First-principles data

Calculations on a S substitutional on Br (S_Br) in tetragonal potassium hexabromoselenate (P4/mnc) (reduced coordinates (0, 0, 0.24), position 4e) with HSE06 hybrid DFT yield an ε(+1/-1) − E_v of 0.94 eV and an E_c − ε(+1/-1) of 1.54 eV. Calculations on La3(BO3)S3 (P-1) with r2SCAN + SOC yield an undoped Seebeck coefficient α at 900 K (scattering rate ∝ DOS) of -983 uV/K. Calculations on hexagonal Hf6PtAl2 (P-62m) with r2SCAN meta-GGA yield an electric field gradient V_zz at Pt of 52.1 ×10²¹ V/m² and an EFG asymmetry parameter η at the Pt site of 0.00. With r2SCAN + SOC, we obtain for holes in skippenite (Bi2TeSe2) (R-3m) (remark: The undoped crystal's own electrons and holes change the coefficient by 10 μV/K or more up to 10¹⁹ per cm³ at 300 K, up to 10²⁰ at 600 K and up to 10²⁰ at 900 K, and the second set's often at heavier doping and lower temperature too. Those values, of which some even have their sign reversed, hang on the gap, and on giving electrons and holes the same relaxation time. r2SCAN usually makes a gap too narrow. HSE06 gives these bands a gap of 0.19 eV) a Seebeck coefficient S at T = 900 K and doping concentration 1e+18 cm⁻³ of -16 uV/K and a Seebeck coefficient S at T = 900 K and doping concentration 1e+19 cm⁻³ of 19 uV/K. With r2SCAN+U, we obtain for argentojarosite (AgFe3(SO4)2(OH)6) (evaluated at temperature T = 300 K) a frequency below which phonons contribute 50% of κ_L of 90 cm-1 and a frequency below which phonons contribute 90% of κ_L of 372 cm-1. Calculations on negative charge carriers (e⁻) in γ-tricalcium phosphate with HSE06 + SOC yield a peak thermoelectric power factor per relaxation time at 300 K for a thermopower magnitude of 100 μV/K or more of 9.9 ×10¹⁰ W/(m K² s). Calculations on amorphous BaO on Si with r2SCAN meta-GGA (remark: a learned potential made the glass; this method failed its lab check) yield a ρ (insulator) of 5.281 g/cm3 and an optical dielectric constant of the insulator of 3.736. Calculations on Sb(0001) on PbO(001) (litharge structure) with r2SCAN+rVV10 yield an interfacial distance of 2.95 Å. Calculations on interstitial In in In4Sn3O12 (P1) (in the growth that favours it most) with r2SCAN with HSE06 band edges (remark: further charges may be stable) yield a defect formation energy at the valence band maximum (q = +1) of 0.61 eV. With r2SCAN meta-GGA, we obtain for the 197Au Mössbauer resonance in tetragonal Mg4Pd5Au4 (I4/m) an Au quadrupole splitting of 1.12 mm/s, an electric field gradient V_zz at Au of 9.97 ×10²¹ V/m² and an EFG asymmetry parameter η at the Au site of 0.63. With r2SCAN+rVV10, we obtain for rhombohedral La8IrSe4S3 (R-3m) an electric field gradient V_zz at Ir of 4.33 ×10²¹ V/m², an EFG asymmetry parameter η at the Ir site of 0.00, a magnitude of C_Q(Ir) of 85.3 MHz and a highest nuclear quadrupole resonance frequency of iridium of 42.7 MHz. Calculations on Cs3Ca2Cl6 (I4/mmm) with r2SCAN+rVV10 shifted to the HSE06 gap yield a n_∞ of 1.77, an optical dielectric constant of 3.15, a refractive index n (λ = 589 nm) of 2.08, a long-wavelength birefringence of 0.067, a birefringence at 589 nm of 0.283 and a photon energy hν at the 1 per micron onset of direct absorption of 1.61 eV. With r2SCAN+rVV10 with HSE06 band edges, we obtain for a tetragonal AlInAs2(112) [zincblende (110)]/rhombohedral Ba2BiSbO6(11-20) junction (remark: this method missed its lab check) a conduction band step from Ba2BiSbO6 to AlInAs2 of -0.25 eV. Calculations on NiPt3 (P-6m2) with r2SCAN meta-GGA yield a plasma frequency ω_p of 6.82 eV, an rms band velocity at the Fermi level of 5.42 ×10⁵ m/s, a ρλ of 6.65 ×10⁻¹⁶ Ω m², a plasma frequency along the direction where it is lowest of 4.49 eV, a largest principal plasma frequency of 7.72 eV and a ρ × λ (best axis) of 5.23 ×10⁻¹⁶ Ω m². With r2SCAN+U shifted to the HSE06 gap, we obtain for monoclinic Na4NiRhO6 (C2) a direct absorption coefficient at 589 nm of 44 per μm. Calculations on a hexagonal CdSe(11-20)/CdSb-type ZnAs(100) junction with r2SCAN+rVV10 with HSE06 band edges yield a valence band step from ZnAs to CdSe of -1.24 eV and a conduction band step from ZnAs to CdSe of -0.70 eV.